compound	space group	theory	result
Mg3In	P63/mmc	DFT-PBEsol	volume per atom 22 Å³ per atom
ordered KI$_{0.25}$Cl$_{0.75}$	Pm$\bar{3}$m	DFT-PBEsol	theoretical density 2.355 g/cm³; nearest-neighbor distance averaged over all atoms 3.250 angstrom; lattice parameter along the a axis 6.501 angstrom; average nearest-neighbor distance around Cl (CN = 6) 3.250 angstrom; average nearest-neighbor distance around I (CN = 6) 3.250 angstrom